HSE06 ΔSCF on r2SCAN+rVV10 geometries gives a surface O atom (bonded to 2 Hf, and to Al of the adsorbate; 0.1 Å above the adsorbate-free surface's top heavy atom; O-Hf 1.98 to 2.39 Å, O-adsorbate Al 1.79 Å) beside reacted AlEt3 (split into C4H10Al (on Hf and O) and C2H5 (on Hf)) on clean monoclinic HfO2(001) surface (adsorbate coverage of 0.95 per nm²) (remark: its lab check passed, but had no case like this; the surface is metastable, as it has a lower form; other products may be lower) a binding energy Eb of the oxygen 1s level with respect to the vacuum level of the surface without adsorbates (calibrated to one measured line) of 535.52 eV and an O 1s chemical shift referenced to the substrate's own O 1s line of -0.53 eV.
HSE06 ΔSCF on r2SCAN+rVV10 geometries predicts that a surface O atom (bonded to 2 Al, and to Co of the adsorbate; accepting an H bond from O; 0.1 Å below the adsorbate-free surface's top heavy atom) beside the adsorbed product of the step O-H* + CoCp2 → O-Co(C5H5)* + CpH on hydroxylated (0001) surface of α-Al2O3 with a bridging OH density of 15.3 nm⁻² (adsorbate coverage of 0.73 per nm²) (remark: its lab check passed, but had no case like this; the program warned about the relaxation's electronic state; the product may have lower forms) has a binding energy Eb of the oxygen 1s level with respect to the vacuum level of the surface without adsorbates (calibrated to one measured line) of 533.03 eV and an O 1s chemical shift referenced to the substrate's own O 1s line of -1.13 eV.
PBEsol ΔSCF on r2SCAN+rVV10 geometries gives an O atom (in C12H14O3Y; bonded to 2 O) of the adsorbed product of the step O-Y(MeCp)2* + O3 → O-Y(MeCp)(MeCpO3)* (earlier: Y(MeCp)3 binds at O-H and loses MeCp as MeCpH) on α-cristobalite SiO2(101) with 4.9 single silanols per nm² (coverage 0.61 per nm²) (remark: its lab check passed, but had no case like this; the product may have lower forms; less sure, as electrons probably drifted into a level that the hole pulls down) a binding energy Eb of the oxygen 1s level with respect to the vacuum level of the surface without adsorbates (calibrated to one measured line) of 539.86 eV and an O 1s chemical shift referenced to the substrate's own O 1s line of 1.92 eV.
HSE06 ΔSCF on r2SCAN+rVV10 geometries predicts that a surface O atom (bonded to O and 5 La; 3.5 Å below the adsorbate-free surface's top heavy atom) beside reacted XeF2 (split into Xe (with no bond to the surface) and 2 × F (on La)) on hydroxylated hexagonal La2O3(0001) (10.0 OH/nm²) (adsorbate coverage of 0.83 per nm²) (remark: its lab check passed, but had no case like this; one of several forms of this termination; the surface is metastable, as it has a lower form; other products may be lower; a little less sure, as it converged slowly) has a binding energy Eb of the oxygen 1s level with respect to the vacuum level of the surface without adsorbates (calibrated to one measured line) of 535.16 eV.